Calculated properties

[PBE] monoclinic ordered In0.2Ga0.4Al0.4As0.4P0.6 (Cm): mean atomic volume = 22.9 Å³ per atom